Computed values

PdNi in R-3m, (11-20) surface, 5.4 Å film by DFT (PBEsol) -> density of states within about 0.2 eV of the Fermi energy 1.841 states/eV per atom, DOS spin polarization near E_F -84.37 %, maximum local spin moment 0.937 Bohr magnetons